Pt$_{2}$Fe$_{4}$NbTa (space group P4/mmm) (ferromagnetic) was studied in SCAN+rVV10, where its magnetic moment equals 0.73 μB/atom.